[WC] tetragonal ruthenium sesquisilicide: computed bandgap energy = 0.4 eV [experiment: band gap 0.44 eV (tetragonal (high-temperature), high-temperature phase, from resistivity, resistivity vs temperature)]